Q: What does rev-vdW-DF2 give for TaSnS2Se2 (P3m1)?
A: The elastic constant C33 is 39.47 GPa and the elastic constant C44 is 11.41 GPa.

Q: What does DFT (PBEsol) give for Na2CuTiS4 (P-6m2)?
A: The elastic constant C33 is 44.86 GPa, the elastic constant C44 is 11.01 GPa and the Poisson's ratio (Hill average) is 0.368.

Task: estimate the DFT (PBEsol) result for TaNbC (P3m1).
Answer: elastic constant C33 484.4 GPa and elastic constant C44 103.7 GPa

Task: estimate the DFT (PBE) result for Cs₂HI (P4/mbm).
Answer: elastic constant C33 24.36 GPa, elastic constant C44 3.24 GPa and highest zone-centre vibration of the computed cell 581.1 cm⁻¹

Q: What does DFT (PBE) give for Hf₅TiN₆ (P3̄m1)?
A: The elastic constant C33 is 424.5 GPa, the elastic constant C44 is 193.7 GPa and the Poisson's ratio (Hill average) is 0.246.

Task: estimate the DFT (PBE) result for ordered Ta₀.₅Nb₀.₅C (P6̄m2).
Answer: elastic constant C33 601.2 GPa and elastic constant C44 86.63 GPa

Task: estimate the DFT (PBE) result for Ni₄InSb (P6̄m2).
Answer: elastic constant C33 265.1 GPa and elastic constant C44 19.67 GPa

Q: What does DFT (PBEsol) give for Sn₂GeSeTe₂ (P3m1)?
A: The elastic constant C33 is 54.95 GPa, the elastic constant C44 is 40.89 GPa, the Poisson's ratio (Hill average) is 0.229, the longitudinal speed of sound in a polycrystal is 3.578 km/s, the transverse speed of sound in a polycrystal is 2.122 km/s and the elastic Debye temperature is 231.1 K.

Task: estimate the PBE+D3(BJ) result for ZnSnBr₆ (R3).
Answer: elastic constant C33 20.91 GPa, elastic constant C44 4.73 GPa and Poisson's ratio (Hill average) 0.266

Task: estimate the DFT (PBEsol) result for Hf₃Nb₂C₅ (R3̄m).
Answer: elastic constant C33 516.9 GPa, elastic constant C44 226.1 GPa and Poisson's ratio (Hill average) 0.203

Q: What does DFT (PBEsol) give for K3NaSe2O6 (P-3)?
A: The elastic constant C33 is 52.50 GPa, the elastic constant C44 is 9.86 GPa, the highest zone-centre vibration of the computed cell is 799.3 cm⁻¹, the Poisson's ratio (Hill average) is 0.297, the longitudinal speed of sound in a polycrystal is 3.911 km/s and the transverse speed of sound in a polycrystal is 2.102 km/s.

Q: What does DFT (PBEsol) give for InGaAl₄P₆ (P3m1)?
A: The elastic constant C33 is 161.0 GPa, the elastic constant C44 is 38.34 GPa and the highest zone-centre vibration of the computed cell is 470.9 cm⁻¹.